According to DFT (r2SCAN), magnesium cobaltite (No. 59) ((100) plane strained biaxially by -3.6%, remaining dimensions unchanged) has a calculated min. direct gap of 1.467 eV.